DFT results

[HSE06 hybrid DFT] Hf2CSe [No. 160]: density of states within about 0.2 eV of the Fermi energy = 0.095 states/eV per atom
[r2SCAN meta-GGA] SrInCuS3 [No. 63], using the SrYCuS3 cell parameters: mean nearest-neighbor separation = 2.511 Å, average In-site bond length (6 nearest neighbors) = 2.689 Å